Within r²SCAN ΔSCF on r²SCAN+rVV10 geometries, an O atom (in C12H15HfO; bonded to H and Hf; accepting 2 H bonds from O) of the adsorbed product of the step O-Hf(MeCp)2(OMe)* + H2O + H2O → O-Hf(MeCp)2(OH)* + MeOH + H2O (earlier: Hf(MeCp)2Me(OMe) binds at O-H and loses Me as CH4) on α-cristobalite SiO2(101) with 4.9 single silanols per nm² (coverage 0.61 per nm²) (remark: its lab check passed, but had no case like this; the product may have lower forms) is found to have an O 1s core ionization energy (relative to the vacuum level of the surface with no adsorbate, calibrated using one experimental peak) of 537.47 eV, an O 1s core-level shift with respect to the substrate line of -0.50 eV, an O 1s core-level shift excluding final-state screening, relative to the same line of the substrate of -0.09 eV and a core-hole screening contribution to the O 1s BE shift relative to the substrate signal of -0.41 eV.